First-principles data

the Bethe-Salpeter equation (on r2SCAN's bands) predicts that titanium tin oxide (TiSnO4) [I4_1md] (gap: G0W0) has a binding energy of the lowest singlet exciton by the Bethe-Salpeter equation of 0.400 eV, a separation of the lowest singlet from the first that isn't dark of 278 meV and a height of the lowest singlet exciton above the lowest triplet of 9.3 meV.